| crystal | functional | remark | common logarithm of the desorption rate coefficient k$_{des}$ in s⁻¹ at 200 °C | common logarithm of the desorption rate coefficient k$_{des}$ in s⁻¹ at 300 °C | common logarithm of the desorption rate coefficient k$_{des}$ in s⁻¹ at 400 °C |
|---|---|---|---|---|---|
| BH$_{2}$Br* on Mo(321) | detailed balance with unit sticking on optB88-vdW//rev-vdW-DF2 | the same calculation in rev-vdW-DF2 missed its lab check on binding energies; some starts fell apart, so it may be short-lived | -12.4 | -7.3 | -3.8 |